anatase TiO2 (I4_1/amd, #141) by the RPA on formation and cohesion (on r2SCAN's orbitals) (remark: from hcp Ti) => formation energy by the RPA -3.19 eV per atom; vs observed: formation enthalpy -939.7 kJ/mol (anatase, 298 K)
rocksalt SrS by diffusion Monte Carlo on cohesion (with LDA's fixed nodes) => cohesive energy by diffusion Monte Carlo 4.78 eV per atom; vs observed: cohesive energy 212 kcal/mol (0 K)
AlMg2AgS4 (I-42m, #121) by hybrid DFT (HSE06) => theoretical least direct gap 3.73 eV, theoretical band gap with spin-orbit coupling 3.52 eV
Sr3Ga(BO3)3 (R-3) by DFT (r2SCAN) => bulk modulus 102 GPa